compound, symmetry, theory, remark, energy of mixing from AlNbO4 and InNbO4 in the C2/m structure [meV/atom]
AlInNb2O8, Cm, HSE, doubtful: it includes the strain energy of another functional's geometry, 50.70